Computed values

When a Ga atom (bonded to 4 O; 3.57 Å from the defect) at an O vacancy (charge 0; the missing O was bonded to 2 In and 1 Ga; nearest metals In at 1.6 Å, In at 1.8 Å, Ga at 2.2 Å, Ga at 3.6 Å and Ga at 3.7 Å) in amorphous ternary oxide containing indium and gallium in a mole ratio of 1 to 1 is calculated with r2SCAN (remark: not checked against measurements; a learned potential made the glass; with the core hole its sign may differ), the Ga 1s binding energy shift in the initial-state approximation, relative to the Ga mean in the pristine film is 0.37 eV and the initial-state contribution to the Ga 1s binding energy shift, referenced to the same atom with no defect present is 0.17 eV.
We ran r2SCAN on a Ga atom (bonded to 5 O; 3.73 Å from the defect) at interstitial H (charge +1; as a hydroxyl; nearest metals Ga at 2.3 Å, Ga at 2.6 Å, Ga at 2.7 Å, Ga at 2.8 Å and Ga at 2.9 Å) in non-crystalline Ga₂O₃ (remark: not checked against measurements; a learned potential made the glass; includes a lasting rearrangement of the glass; without the cell's charged background, about 0.2 eV higher per unit of positive charge; with the core hole its sign may differ) and found that its Ga 1s binding energy shift in the initial-state approximation, relative to the Ga mean in the pristine film is 0.32 eV and its initial-state contribution to the Ga 1s binding energy shift, referenced to the same atom with no defect present is 0.10 eV.
We ran r2SCAN on a Ga atom (bonded to 4 O; 3.87 Å from the defect) at an O vacancy holding one H (charge +1; as H on metal; the missing O was bonded to 1 In, 2 Ga and 1 Zn; nearest metals Ga at 1.8 Å, Zn at 2.1 Å, In at 2.3 Å, Ga at 2.3 Å and Ga at 3.4 Å) in non-crystalline InGaZnO₄ (remark: not checked against measurements; a learned potential made the glass; without the cell's charged background, about 0.2 eV higher per unit of positive charge; with the core hole its sign may differ) and found that its Ga 1s binding energy shift in the initial-state approximation, relative to the Ga mean in the pristine film is 0.12 eV and its initial-state contribution to the Ga 1s binding energy shift, referenced to the same atom with no defect present is 0.10 eV.
When a Ga atom (neighbours O at 1.89, 1.90, 1.91, 1.96 and 2.03 Å; nearest metal Zn at 2.87 Å) in amorphous phase of In-Ga-Zn-O with 1:2:1 cation stoichiometry (undefected host, quenched structure no. 2) is calculated with r2SCAN (remark: not checked against measurements; a learned potential made the glass), the Ga 1s binding energy shift in the initial-state approximation, relative to the Ga mean in the pristine film is -0.03 eV.
When a Ga atom (bonded to 5 O; 3.91 Å from the defect) at interstitial H (charge +1; as a hydroxyl; nearest metals Ga at 2.3 Å, Ga at 2.4 Å, Ga at 2.5 Å, In at 3.1 Å and In at 3.2 Å) in amorphous ternary oxide containing indium and gallium in a mole ratio of 1 to 5 is calculated with r2SCAN (remark: not checked against measurements; a learned potential made the glass; without the cell's charged background, about 0.2 eV higher per unit of positive charge; with the core hole its sign may differ), the Ga 1s binding energy shift in the initial-state approximation, relative to the Ga mean in the pristine film is 0.05 eV and the initial-state contribution to the Ga 1s binding energy shift, referenced to the same atom with no defect present is 0.09 eV.
When a Ga atom (neighbours O at 1.82, 1.84, 1.86 and 1.89 Å; nearest metal Zn at 2.87 Å; 2.94 Å from the defect) at interstitial H (charge +1; as a hydroxyl; nearest metals Ga at 2.4 Å, Ga at 2.7 Å, In at 2.7 Å, Zn at 2.8 Å and Ga at 2.9 Å) in amorphous phase of In-Ga-Zn-O with 2:3:1 cation stoichiometry is calculated with r2SCAN (remark: not checked against measurements; a learned potential made the glass; without the cell's charged background, about 0.2 eV higher per unit of positive charge; with the core hole its sign may differ), the Ga 1s binding energy shift in the initial-state approximation, relative to the Ga mean in the pristine film is -0.15 eV and the initial-state contribution to the Ga 1s binding energy shift, referenced to the same atom with no defect present is 0.30 eV.
When a Ga atom (bonded to 4 O; 3.69 Å from the defect) at an O vacancy (charge +2; the missing O was bonded to 2 In, 1 Ga and 1 Zn; nearest metals Zn at 2.0 Å, Ga at 2.4 Å, In at 2.4 Å, In at 2.4 Å and Zn at 3.2 Å) in amorphous In-Ga-Zn oxide (In:Ga:Zn = 2:1:2) is calculated with r2SCAN (remark: not checked against measurements; a learned potential made the glass; includes a lasting rearrangement of the glass; without the cell's charged background, about 0.2 eV higher per unit of positive charge; with the core hole its sign may differ), the Ga 1s binding energy shift in the initial-state approximation, relative to the Ga mean in the pristine film is 0.12 eV and the initial-state contribution to the Ga 1s binding energy shift, referenced to the same atom with no defect present is 0.14 eV.
We ran r2SCAN on a Ga atom (bonded to 4 O; 3.36 Å from the defect) at interstitial H (charge -1; as H on metal; nearest metals Zn at 1.7 Å, Ga at 1.7 Å, Ga at 3.1 Å, Ga at 3.4 Å and Zn at 3.5 Å) in amorphous In-Ga-Zn oxide (In:Ga:Zn = 2:2:1) (remark: not checked against measurements; a learned potential made the glass; usually not the lowest form at this charge; without the cell's charged background, about 0.2 eV higher per unit of positive charge; with the core hole its sign may differ) and found that its Ga 1s binding energy shift in the initial-state approximation, relative to the Ga mean in the pristine film is 0.06 eV and its initial-state contribution to the Ga 1s binding energy shift, referenced to the same atom with no defect present is 0.14 eV.
We ran r2SCAN on a Ga atom (bonded to 5 O; 2.79 Å from the defect) at interstitial H (charge -1; as a hydroxyl; nearest metals In at 2.6 Å, In at 2.6 Å, In at 2.7 Å, Ga at 2.8 Å and Ga at 2.9 Å) in amorphous ternary oxide containing indium and gallium in a mole ratio of 3 to 1 (remark: not checked against measurements; a learned potential made the glass; it may ionize in a larger cell; metals trap two of the electrons, and in HSE06 such forms are almost never as stable as charge +1; without the cell's charged background, about 0.2 eV higher per unit of positive charge; with the core hole its sign may differ) and found that its Ga 1s binding energy shift in the initial-state approximation, relative to the Ga mean in the pristine film is 0.41 eV and its initial-state contribution to the Ga 1s binding energy shift, referenced to the same atom with no defect present is 0.21 eV.
We ran r2SCAN on a Ga atom (bonded to 4 O; 2.34 Å from the defect) at interstitial H (charge -1; as a hydroxyl; nearest metals Ga at 2.3 Å, Zn at 2.5 Å, Ga at 2.8 Å, Zn at 2.8 Å and Ga at 2.9 Å) in amorphous In-Ga-Zn oxide (In:Ga:Zn = 1:3:2) (remark: not checked against measurements; a learned potential made the glass; metals trap two of the electrons, and in HSE06 such forms are almost never as stable as charge +1; without the cell's charged background, about 0.2 eV higher per unit of positive charge; with the core hole its sign may differ) and found that its Ga 1s binding energy shift in the initial-state approximation, relative to the Ga mean in the pristine film is 0.25 eV and its initial-state contribution to the Ga 1s binding energy shift, referenced to the same atom with no defect present is -0.19 eV.
When a Ga atom (bonded to 4 O; 3.16 Å from the defect) at interstitial H (charge +1; as a hydroxyl; nearest metals In at 2.6 Å, Zn at 2.7 Å, In at 2.7 Å, Ga at 2.7 Å and In at 2.8 Å) in amorphous phase of In-Ga-Zn-O with 3:1:1 cation stoichiometry is calculated with r2SCAN (remark: not checked against measurements; a learned potential made the glass; without the cell's charged background, about 0.2 eV higher per unit of positive charge; with the core hole its sign may differ), the Ga 1s binding energy shift in the initial-state approximation, relative to the Ga mean in the pristine film is 0.35 eV and the initial-state contribution to the Ga 1s binding energy shift, referenced to the same atom with no defect present is 0.03 eV.
When a Ga atom (bonded to 5 O; to 4 O without the defect; 3.40 Å from the defect) at interstitial H (charge -1; as H on metal; nearest metals Ga at 1.6 Å, Ga at 2.5 Å, In at 2.7 Å, Ga at 2.9 Å and Ga at 3.4 Å) in amorphous In-Ga-Zn oxide (In:Ga:Zn = 1:4:1) is calculated with r2SCAN (remark: not checked against measurements; a learned potential made the glass; usually not the lowest form at this charge; without the cell's charged background, about 0.2 eV higher per unit of positive charge; with the core hole its sign may differ), the Ga 1s binding energy shift in the initial-state approximation, relative to the Ga mean in the pristine film is -0.38 eV and the initial-state contribution to the Ga 1s binding energy shift, referenced to the same atom with no defect present is -0.55 eV.
We ran r2SCAN on a Ga atom (bonded to 4 O; 3.34 Å from the defect) at an O vacancy holding one H (charge -1; as H on metal; the missing O was bonded to 3 Ga; nearest metals Ga at 1.4 Å, Ga at 1.6 Å, Ga at 2.2 Å, Ga at 3.4 Å and Zn at 3.4 Å) in amorphous ternary oxide containing gallium and zinc in a mole ratio of 2 to 1 (remark: not checked against measurements; a learned potential made the glass; metals trap two of the electrons, and in HSE06 such forms are almost never as stable as charge +1; without the cell's charged background, about 0.2 eV higher per unit of positive charge; with the core hole its sign may differ) and found that its Ga 1s binding energy shift in the initial-state approximation, relative to the Ga mean in the pristine film is 0.06 eV and its initial-state contribution to the Ga 1s binding energy shift, referenced to the same atom with no defect present is -0.19 eV.
When a Ga atom (bonded to 4 O; 3.43 Å from the defect) at interstitial H (charge -1; as H on metal; nearest metals Zn at 1.7 Å, Ga at 1.7 Å, Zn at 2.9 Å, Zn at 3.0 Å and In at 3.3 Å) in amorphous phase of In-Ga-Zn-O with 1:1:2 cation stoichiometry is calculated with r2SCAN (remark: not checked against measurements; a learned potential made the glass; usually not the lowest form at this charge; includes a lasting rearrangement of the glass; without the cell's charged background, about 0.2 eV higher per unit of positive charge; with the core hole its sign may differ), the Ga 1s binding energy shift in the initial-state approximation, relative to the Ga mean in the pristine film is -0.20 eV and the initial-state contribution to the Ga 1s binding energy shift, referenced to the same atom with no defect present is -0.14 eV.
When a Ga atom (bonded to 4 O; 3.41 Å from the defect) at an O vacancy holding one H (charge -1; as H on metal; the missing O was bonded to 2 In and 2 Ga; nearest metals Ga at 1.9 Å, Ga at 2.4 Å, In at 2.5 Å, In at 2.6 Å and In at 2.7 Å) in amorphous ternary oxide containing indium and gallium in a mole ratio of 1 to 2 is calculated with r2SCAN (remark: not checked against measurements; a learned potential made the glass; metals trap two of the electrons, and in HSE06 such forms are almost never as stable as charge +1; without the cell's charged background, about 0.2 eV higher per unit of positive charge; with the core hole its sign may differ), the Ga 1s binding energy shift in the initial-state approximation, relative to the Ga mean in the pristine film is 0.04 eV and the initial-state contribution to the Ga 1s binding energy shift, referenced to the same atom with no defect present is -0.09 eV.
We ran r2SCAN on a Ga atom (bonded to 5 O; to 4 O without the defect; 3.96 Å from the defect) at interstitial H (charge -1; as H on metal; nearest metals In at 1.8 Å, Zn at 1.9 Å, Zn at 1.9 Å, Zn at 2.3 Å and Ga at 3.2 Å) in amorphous In-Ga-Zn oxide (In:Ga:Zn = 2:1:1) (remark: not checked against measurements; a learned potential made the glass; usually not the lowest form at this charge; without the cell's charged background, about 0.2 eV higher per unit of positive charge; with the core hole its sign may differ) and found that its Ga 1s binding energy shift in the initial-state approximation, relative to the Ga mean in the pristine film is -0.33 eV and its initial-state contribution to the Ga 1s binding energy shift, referenced to the same atom with no defect present is -0.17 eV.